Relaxed structures from a DFT study of interstitial O in amorphous In-Ga-Zn oxide (In:Ga:Zn = 4:1:1)

They can include metastable forms and reference structures, such as a clean host or a free molecule. Learned potentials proposed many of the starting structures, and made any amorphous part.

A periodic cell (Ga12In48O103Zn12, charge -1, net moment 1 μB), relaxed in r2SCAN:
175
Lattice="13.239 0 0 0 13.239 0 0 0 13.239" pbc="T T T"
O 7.094 5.258 0.033
O 10.673 10.967 0.347
O 4.098 9.937 0.409
O 11.209 4.92 0.548
O 9.477 7.115 0.48
O 1.465 2.026 0.629
In 0.426 3.999 0.842
O 6.052 8.008 0.838
O 3.397 13.149 0.789
In 5.46 4.195 0.94
O 11.759 8.413 0.987
O 5.728 0.164 1.077
Zn 8.554 1.84 1.054
In 3.706 7.832 1.058
O 0.231 6.193 1.211
Ga 11.523 6.613 1.22
O 8.641 13.065 1.171
In 12.945 0.856 1.389
In 0.205 9.458 1.526
O 6.615 10.85 1.516
In 4.562 11.655 1.543
O 6.798 2.602 1.736
In 7.645 6.652 1.677
O 4.007 2.98 1.751
O 8.811 4.883 1.951
In 2.721 1.317 2.226
O 12.441 2.761 2.212
O 3.211 6.02 2.152
O 1.852 8.552 2.296
In 10.764 11.397 2.371
In 10.682 4.077 2.497
Ga 7.738 12.042 2.469
O 1.159 13.099 2.479
O 11.453 0.044 2.614
O 6.101 5.365 2.694
Ga 5.921 1.305 2.79
O 9.35 2.392 2.843
In 6.167 9.214 2.776
Zn 3.026 4.064 2.97
O 11.106 6.118 2.981
O 12.57 10.613 3.003
O 1.097 4.476 3.098
In 1.236 6.59 3.106
O 7.865 8.119 3.14
O 4.421 8.234 3.064
O 9.005 10.931 3.217
O 4.316 0.63 3.434
In 7.629 3.886 3.362
O 4.063 10.931 3.385
O 7.05 0.02 3.621
In 4.557 6.291 3.943
In 10.765 1.402 4.053
In 2.848 9.206 4.124
O 2.229 2.19 4.183
O 13 7.676 4.242
In 0.309 12.353 4.184
In 0.166 3.01 4.252
O 6.543 2.392 4.479
Ga 11.236 7.115 4.46
O 6.591 10.388 4.549
O 11.217 3.533 4.58
O 3.972 4.385 4.644
In 8.483 9.404 4.705
O 2.507 7.059 4.847
O 10.552 8.833 4.806
O 12.727 1.091 4.855
O 1.317 10.399 4.897
Ga 3.38 0.774 5.045
O 8.228 5.05 5.004
In 12.601 9.603 5.033
Ga 5.004 11.158 4.981
O 9.655 0.272 5.344
In 7.724 0.948 5.524
O 5.493 7.174 5.533
Zn 5.352 3.404 5.596
O 12.133 11.575 5.606
O 1.847 13.026 5.583
O 3.912 9.906 5.88
O 4.419 12.603 5.917
Zn 2.746 3.505 6.011
In 9.911 4.51 6.104
O 10.849 6.442 6.136
O 4.079 1.985 6.348
O 0.797 3.118 6.376
In 7.116 6.222 6.423
O 8.183 8.04 6.387
Zn 2.462 11.222 6.385
O 9.005 10.597 6.515
Ga 2.243 6.496 6.611
O 8.696 2.611 6.741
In 10.46 12.132 6.685
In 0.543 0.97 6.763
Zn 4.746 8.391 6.904
O 0.496 5.889 6.965
O 6.005 4.357 7.112
In 10 8.698 7.13
O 12.18 8.929 7.094
O 6.954 13.048 7.136
O 3.049 4.968 7.249
Zn 12.315 7.013 7.366
Zn 7.36 11.099 7.466
In 4.975 0.542 7.633
O 11.35 3.822 7.561
Ga 13.171 4.231 7.595
O 2.903 7.872 7.632
O 11.959 0.599 7.672
In 10.341 2.019 7.949
O 8.658 5.251 7.892
O 1.472 11.291 8
O 5.877 9.83 8.119
O 5.873 6.913 8.182
O 1.918 1.09 8.3
O 9.577 0.064 8.377
In 7.437 3.518 8.413
In 13.034 10.283 8.545
O 10.984 10.916 8.525
In 4.594 5.229 8.598
O 6.207 1.73 8.977
O 4.153 12.568 9.05
O 11.452 6.944 9.13
In 6.978 8.325 9.125
O 9.053 8.493 9.095
O 0.434 3.971 9.332
Zn 1.883 2.646 9.447
O 7.687 11.357 9.429
In 7.79 0.309 9.454
In 9.695 5.933 9.54
In 11.382 12.897 9.511
O 8.912 2.434 9.582
In 1.998 12.619 9.552
In 2.576 8.068 9.666
O 0.526 8.688 9.755
In 5.136 10.942 9.817
O 6.12 4.423 9.975
O 3.449 3.592 10.056
O 3.446 6.278 10.124
In 9.476 10.324 10.066
O 13.099 11.851 10.16
O 3.445 9.78 10.322
O 11.393 1.577 10.465
Zn 5.18 2.688 10.45
Ga 12.244 7.933 10.495
O 10.643 4.445 10.765
O 1.309 1.378 10.891
Ga 9.998 2.703 11.078
In 12.737 4.681 11.052
O 8.447 6.066 11.124
O 6.219 8.111 11.062
O 10.347 11.987 11.106
O 11.185 9.295 11.203
Ga 3.127 4.921 11.359
In 6.332 6.002 11.471
O 2.533 12.207 11.503
O 7.726 0.278 11.555
Ga 12.88 1.523 11.624
O 12.654 6.666 11.711
O 4.69 1.48 11.808
O 5.697 11.362 11.773
In 12.253 11.337 12.079
O 1.494 4.901 12.216
O 8.422 10.037 12.175
In 2.595 10.237 12.201
Zn 5.924 0.085 12.296
In 2.769 0.911 12.323
O 12.609 3.122 12.425
O 4.573 5.137 12.474
O 2.476 8.023 12.557
In 8.877 12.117 12.599
O 9.239 2.845 12.731
In 6.296 9.567 12.664
O 12.504 0.116 12.758
Zn 1.059 6.812 12.775
In 9.244 5.023 12.875
In 10.071 8.957 13.038
O 0.618 10.387 12.989

A periodic cell (Ga12In48O103Zn12, charge -1, net moment 1 μB), relaxed in HSE06:
175
Lattice="13.239 0 0 0 13.239 0 0 0 13.239" pbc="T T T"
O 7.081 5.28 0.06
O 4.069 9.96 0.417
O 10.69 10.951 0.356
O 11.163 4.936 0.533
O 9.423 7.151 0.473
O 1.468 2.012 0.645
In 0.483 3.972 0.843
O 3.419 13.166 0.798
O 6.03 8.043 0.855
O 11.793 8.376 0.936
In 5.446 4.216 0.961
O 5.725 0.165 1.064
Zn 8.55 1.845 1.051
In 3.687 7.876 1.098
O 0.245 6.137 1.208
Ga 11.559 6.593 1.217
O 8.631 13.058 1.155
In 12.959 0.865 1.423
In 0.192 9.465 1.522
O 6.588 10.87 1.535
In 4.539 11.654 1.55
O 3.966 3.025 1.727
In 7.635 6.678 1.683
O 6.782 2.614 1.754
O 8.808 4.914 1.977
In 2.741 1.324 2.221
O 12.46 2.785 2.207
O 3.215 6.056 2.175
O 1.824 8.565 2.319
In 10.767 11.422 2.367
In 10.686 4.085 2.486
Ga 7.74 12.042 2.464
O 1.162 13.123 2.518
O 11.433 0.068 2.601
O 6.098 5.38 2.7
Ga 5.947 1.321 2.833
O 9.362 2.411 2.824
In 6.159 9.23 2.778
Zn 3.028 4.072 3.006
O 11.13 6.114 2.969
O 12.56 10.62 2.988
O 1.105 4.492 3.14
In 1.237 6.594 3.111
O 7.844 8.136 3.14
O 4.414 8.263 3.091
O 9.013 10.937 3.201
O 4.33 0.671 3.442
In 7.629 3.907 3.36
O 4.038 10.95 3.389
O 7.078 0.032 3.616
In 4.555 6.307 3.949
In 10.764 1.416 4.044
In 2.829 9.216 4.137
O 2.236 2.193 4.182
In 0.168 3.014 4.247
O 12.997 7.688 4.234
In 0.32 12.357 4.203
Ga 11.239 7.117 4.447
O 6.57 2.398 4.489
O 6.584 10.391 4.546
O 11.212 3.527 4.563
O 3.995 4.399 4.657
In 8.487 9.411 4.691
O 12.725 1.105 4.848
O 10.549 8.828 4.784
O 2.496 7.069 4.853
O 1.297 10.403 4.905
O 8.219 5.032 5.021
In 12.577 9.611 5.02
Ga 4.994 11.156 4.975
Ga 3.373 0.782 5.05
O 9.673 0.298 5.351
In 7.744 0.951 5.525
O 5.497 7.156 5.543
Zn 5.363 3.402 5.608
O 12.114 11.582 5.58
O 1.834 13.043 5.605
O 3.905 9.91 5.879
O 4.406 12.602 5.905
Zn 2.759 3.508 6.018
In 9.914 4.505 6.091
O 10.865 6.409 6.099
O 8.211 8.031 6.349
O 4.086 1.975 6.36
O 0.798 3.132 6.367
In 7.129 6.228 6.427
Zn 2.446 11.228 6.395
O 9.017 10.607 6.502
Ga 2.237 6.495 6.611
O 8.697 2.608 6.745
In 10.465 12.146 6.683
In 0.523 0.999 6.756
Zn 4.749 8.389 6.896
O 0.498 5.907 7.018
O 6.017 4.363 7.12
In 9.976 8.726 7.137
O 12.14 8.943 7.085
O 6.952 13.042 7.092
O 3.064 4.981 7.244
Zn 12.282 7.018 7.351
O 11.355 3.808 7.536
Zn 7.383 11.111 7.492
In 5.001 0.517 7.614
Ga 13.171 4.234 7.595
O 2.909 7.867 7.624
O 11.952 0.612 7.675
In 10.336 2.025 7.94
O 8.667 5.234 7.891
O 1.469 11.248 8.025
O 5.896 6.919 8.186
O 5.878 9.843 8.167
O 1.848 1.076 8.322
O 9.586 0.082 8.378
In 7.439 3.51 8.405
In 13.014 10.279 8.548
O 10.994 10.946 8.523
In 4.606 5.243 8.589
O 6.231 1.703 8.964
O 4.123 12.559 9.006
O 11.388 6.975 9.109
O 9.011 8.562 9.074
In 6.961 8.332 9.157
O 0.433 3.953 9.325
O 7.745 11.395 9.422
In 7.815 0.315 9.471
Zn 1.875 2.628 9.473
In 9.719 5.85 9.537
In 1.967 12.612 9.543
In 11.382 12.909 9.514
O 8.926 2.441 9.58
In 2.539 8.047 9.632
O 0.497 8.667 9.722
In 5.042 10.931 9.809
O 3.453 3.586 10.036
O 6.118 4.412 9.953
O 3.428 6.276 10.11
In 9.488 10.341 10.066
O 13.085 11.854 10.167
O 3.422 9.717 10.345
Zn 5.169 2.665 10.424
O 11.395 1.549 10.519
Ga 12.219 7.916 10.478
O 10.712 4.404 10.704
O 1.312 1.368 10.931
Ga 10.01 2.712 11.079
In 12.774 4.656 11.053
O 8.47 5.967 11.117
O 6.263 8.057 11.09
O 10.365 11.982 11.12
O 11.167 9.273 11.198
Ga 3.149 4.907 11.341
In 6.36 5.953 11.465
O 2.544 12.169 11.47
O 7.731 0.255 11.559
Ga 12.886 1.518 11.664
O 12.697 6.642 11.655
O 5.693 11.309 11.73
O 4.674 1.421 11.753
In 12.259 11.359 12.092
O 1.527 4.88 12.213
O 8.424 10.048 12.195
In 2.576 10.213 12.207
Zn 5.915 0.044 12.254
In 2.778 0.855 12.32
O 12.635 3.131 12.444
O 4.607 5.079 12.439
O 2.459 8.029 12.623
In 8.889 12.11 12.597
O 9.229 2.866 12.719
In 6.308 9.548 12.652
O 12.529 0.114 12.799
Zn 1.07 6.779 12.769
In 9.213 5.032 12.918
In 10.079 8.956 13.036
O 0.609 10.397 12.996

A periodic cell (Ga12In48O103Zn12, charge -2), relaxed in r2SCAN:
175
Lattice="13.239 0 0 0 13.239 0 0 0 13.239" pbc="T T T"
O 7.085 5.232 0.037
O 10.719 10.937 0.328
O 4.106 9.921 0.398
O 11.177 4.929 0.535
O 9.435 7.131 0.485
O 1.432 2.025 0.63
In 0.468 3.983 0.846
O 6.008 7.947 0.821
O 3.241 13.035 0.763
In 5.444 4.178 0.944
O 11.787 8.382 0.937
In 3.72 7.811 1.029
Zn 8.573 1.825 1.055
O 0.236 6.155 1.204
Ga 11.544 6.601 1.21
O 8.888 13.038 1.186
O 6.103 13.225 1.25
In 12.945 0.87 1.405
O 6.649 10.713 1.428
In 4.602 11.715 1.446
In 0.152 9.519 1.557
O 6.794 2.593 1.743
O 3.921 3.008 1.663
In 7.61 6.657 1.683
O 8.797 4.898 1.972
O 3.188 6.022 2.149
In 2.74 1.265 2.167
O 12.435 2.785 2.222
O 1.814 8.57 2.268
In 10.638 11.516 2.32
Ga 7.62 12.131 2.288
In 10.675 4.088 2.492
O 1.13 13.125 2.524
O 11.509 0.061 2.709
O 6.076 5.35 2.702
Ga 5.998 1.229 2.795
O 9.351 2.397 2.841
In 6.122 9.233 2.801
Zn 3.012 4.023 2.987
O 11.111 6.124 2.97
O 12.44 10.646 2.999
O 1.095 4.498 3.138
In 1.234 6.606 3.098
O 4.392 8.217 3.058
O 8.888 10.967 3.137
O 7.807 8.105 3.161
O 4.157 10.915 3.305
O 4.339 0.66 3.403
In 7.615 3.886 3.367
O 7.123 13.227 3.69
In 4.53 6.29 3.943
In 10.757 1.444 4.086
O 2.238 2.194 4.141
In 2.839 9.242 4.067
O 12.982 7.696 4.225
In 0.229 12.393 4.183
In 0.176 3.018 4.256
Ga 11.224 7.125 4.447
O 6.565 2.384 4.497
O 11.203 3.563 4.586
O 3.975 4.377 4.647
O 6.547 10.325 4.629
In 8.476 9.455 4.655
O 2.49 7.079 4.847
O 10.527 8.84 4.787
O 1.285 10.422 4.82
O 12.714 1.133 4.907
Ga 4.995 11.194 4.949
Ga 3.378 0.804 5.012
O 8.208 5.053 5.015
In 12.567 9.627 5.001
O 9.694 0.316 5.41
In 7.736 0.929 5.543
Zn 5.365 3.398 5.593
O 5.434 7.158 5.567
O 1.845 13.042 5.569
O 12.152 11.584 5.666
O 3.867 9.952 5.84
O 4.452 12.656 5.87
Zn 2.76 3.528 6.032
In 9.896 4.522 6.114
O 10.835 6.459 6.128
O 4.068 1.999 6.345
O 8.156 8.055 6.348
Zn 2.404 11.228 6.33
O 0.821 3.133 6.382
In 7.096 6.238 6.423
O 9 10.604 6.506
Ga 2.251 6.521 6.614
In 10.456 12.128 6.713
In 0.557 0.984 6.773
O 8.692 2.621 6.759
Zn 4.727 8.447 6.883
O 0.503 5.903 6.98
O 6.004 4.347 7.122
In 9.972 8.679 7.091
O 12.157 8.932 7.072
O 6.963 13.045 7.167
O 3.057 4.995 7.259
Zn 12.31 7.021 7.355
Zn 7.342 11.083 7.455
In 4.978 0.55 7.619
O 11.359 3.828 7.554
Ga 13.18 4.239 7.6
O 2.907 7.899 7.638
O 11.978 0.625 7.703
In 10.343 2.023 7.948
O 8.66 5.257 7.897
O 1.454 11.279 7.966
O 5.854 9.832 8.122
O 5.901 6.894 8.207
O 1.927 1.091 8.312
O 9.586 0.068 8.4
In 7.439 3.52 8.429
In 13.02 10.274 8.526
O 10.985 10.924 8.529
In 4.611 5.224 8.605
O 6.205 1.723 8.996
O 4.159 12.556 9.016
O 11.46 6.932 9.124
In 6.966 8.338 9.136
O 9.048 8.483 9.074
O 0.442 3.961 9.336
O 7.687 11.343 9.427
In 7.788 0.299 9.465
Zn 1.885 2.633 9.479
In 9.693 5.942 9.545
In 2.003 12.593 9.512
In 11.402 12.91 9.521
O 8.92 2.435 9.592
In 2.588 8.063 9.681
O 0.53 8.682 9.734
In 5.144 10.964 9.854
O 6.122 4.41 9.996
O 3.464 3.559 10.088
O 3.439 6.256 10.114
In 9.486 10.309 10.057
O 13.114 11.841 10.149
O 3.478 9.76 10.336
O 11.408 1.578 10.494
Zn 5.197 2.659 10.495
Ga 12.254 7.924 10.484
O 10.649 4.445 10.751
O 1.324 1.366 10.921
Ga 10.008 2.707 11.087
In 12.739 4.675 11.055
O 8.444 6.064 11.129
O 6.23 8.119 11.077
O 10.376 11.972 11.091
O 11.188 9.278 11.185
Ga 3.133 4.91 11.365
O 2.561 12.165 11.432
In 6.328 6.01 11.485
O 7.766 0.283 11.574
Ga 12.898 1.525 11.658
O 12.664 6.66 11.702
O 5.721 11.386 11.806
O 4.752 1.464 11.894
O 8.446 10.036 12.147
In 12.277 11.332 12.072
O 1.497 4.894 12.21
In 2.602 10.231 12.213
In 2.807 0.836 12.312
O 12.602 3.131 12.439
Zn 6.007 0.103 12.45
O 4.568 5.159 12.482
O 2.48 8.005 12.524
In 8.922 12.107 12.58
O 9.239 2.851 12.736
In 6.306 9.566 12.698
O 12.493 0.112 12.778
Zn 1.06 6.81 12.781
In 9.222 5.032 12.888
In 10.079 8.947 13.032
O 0.626 10.384 12.996

A periodic cell (Ga12In48O103Zn12, charge -2), relaxed in HSE06:
175
Lattice="13.239 0 0 0 13.239 0 0 0 13.239" pbc="T T T"
O 7.077 5.253 0.06
O 10.736 10.922 0.334
O 4.085 9.949 0.41
O 11.145 4.946 0.534
O 9.382 7.161 0.472
O 1.426 2.031 0.668
O 5.986 7.976 0.842
O 3.228 13.043 0.774
In 0.496 3.967 0.854
O 11.809 8.354 0.902
Zn 8.578 1.832 1.048
In 5.438 4.194 0.96
In 3.708 7.854 1.071
O 0.251 6.117 1.206
Ga 11.583 6.585 1.217
O 8.872 13.031 1.164
O 6.08 13.22 1.246
In 12.955 0.881 1.44
O 6.63 10.721 1.434
In 0.141 9.518 1.546
In 4.583 11.72 1.465
O 6.787 2.602 1.745
O 3.908 3.036 1.663
In 7.602 6.677 1.688
O 8.793 4.921 1.995
In 2.748 1.28 2.169
O 12.44 2.806 2.227
O 3.193 6.055 2.172
O 1.788 8.582 2.295
In 10.647 11.52 2.316
Ga 7.621 12.127 2.279
In 10.672 4.098 2.494
O 1.131 13.148 2.559
O 11.488 0.074 2.693
O 6.073 5.361 2.703
Ga 6.005 1.228 2.788
O 9.363 2.411 2.825
In 6.12 9.238 2.795
Zn 3.015 4.031 3.014
O 11.127 6.124 2.966
O 12.443 10.647 2.983
In 1.238 6.611 3.11
O 4.386 8.245 3.086
O 8.9 10.972 3.122
O 1.1 4.512 3.171
O 7.796 8.12 3.155
O 4.121 10.936 3.315
O 4.341 0.69 3.408
In 7.61 3.896 3.363
O 7.141 0.002 3.668
In 4.529 6.303 3.947
In 10.758 1.451 4.074
O 2.24 2.201 4.15
In 2.821 9.252 4.081
O 12.981 7.703 4.23
In 0.243 12.393 4.203
In 0.175 3.023 4.253
Ga 11.225 7.13 4.441
O 6.584 2.389 4.496
O 11.195 3.556 4.577
In 8.477 9.463 4.64
O 6.544 10.336 4.604
O 3.992 4.389 4.658
O 10.525 8.84 4.767
O 1.269 10.425 4.837
O 12.713 1.144 4.894
O 2.481 7.084 4.855
Ga 4.985 11.184 4.943
Ga 3.372 0.805 5.016
O 8.2 5.038 5.025
In 12.547 9.634 4.99
O 9.704 0.34 5.413
In 7.746 0.931 5.522
Zn 5.375 3.394 5.599
O 5.444 7.144 5.568
O 12.128 11.59 5.636
O 1.831 13.058 5.592
O 3.866 9.947 5.84
O 4.429 12.643 5.862
Zn 2.77 3.526 6.034
In 9.895 4.52 6.102
O 10.841 6.438 6.103
O 8.18 8.046 6.306
Zn 2.4 11.236 6.342
O 4.078 1.984 6.355
O 0.816 3.146 6.375
In 7.11 6.246 6.42
O 9.009 10.613 6.494
Ga 2.243 6.513 6.613
In 10.455 12.142 6.709
In 0.535 1.011 6.766
O 8.691 2.622 6.758
Zn 4.73 8.439 6.876
O 0.5 5.917 7.023
O 6.013 4.356 7.125
In 9.948 8.702 7.091
O 12.118 8.946 7.065
O 6.959 13.043 7.112
O 3.068 5.001 7.256
Zn 12.281 7.027 7.343
O 11.358 3.82 7.534
Zn 7.367 11.101 7.487
In 5.006 0.523 7.598
Ga 13.175 4.241 7.6
O 2.912 7.888 7.628
O 11.968 0.64 7.702
In 10.333 2.028 7.93
O 8.665 5.243 7.895
O 1.455 11.233 7.989
O 5.917 6.91 8.203
O 5.859 9.852 8.178
O 1.853 1.077 8.336
O 9.593 0.088 8.4
In 7.439 3.511 8.415
In 13.002 10.27 8.528
O 10.998 10.958 8.526
In 4.623 5.243 8.592
O 6.229 1.697 8.983
O 9.006 8.555 9.047
O 4.131 12.554 8.979
O 11.403 6.958 9.109
In 6.949 8.347 9.171
O 0.442 3.948 9.329
O 7.748 11.391 9.424
In 7.815 0.311 9.489
Zn 1.877 2.619 9.502
In 9.719 5.857 9.54
In 1.975 12.584 9.502
In 11.403 12.924 9.521
O 8.936 2.447 9.588
In 2.557 8.048 9.643
O 0.506 8.664 9.704
In 5.056 10.963 9.856
O 6.119 4.405 9.97
O 3.466 3.55 10.074
O 3.423 6.257 10.099
In 9.499 10.327 10.054
O 13.104 11.848 10.156
O 3.459 9.702 10.359
O 11.415 1.55 10.546
Zn 5.187 2.64 10.467
Ga 12.232 7.91 10.469
O 10.72 4.407 10.697
O 1.335 1.36 10.966
Ga 10.025 2.715 11.085
In 12.779 4.656 11.055
O 8.47 5.968 11.12
O 6.275 8.069 11.109
O 10.397 11.969 11.102
O 11.17 9.256 11.178
Ga 3.154 4.899 11.348
O 2.584 12.129 11.398
In 6.359 5.965 11.478
O 7.777 0.267 11.584
Ga 12.908 1.522 11.697
O 12.705 6.641 11.655
O 5.723 11.343 11.769
O 4.747 1.414 11.851
In 12.283 11.357 12.084
O 1.527 4.879 12.207
O 8.451 10.046 12.162
In 2.591 10.207 12.221
In 2.826 0.784 12.298
Zn 6.015 0.078 12.443
O 4.604 5.101 12.447
O 12.627 3.142 12.453
O 2.472 8.011 12.595
In 8.936 12.098 12.574
O 9.24 2.873 12.723
In 6.314 9.559 12.699
O 12.521 0.112 12.819
Zn 1.073 6.781 12.775
In 9.2 5.041 12.929
In 10.084 8.943 13.026
O 0.62 10.391 12.998
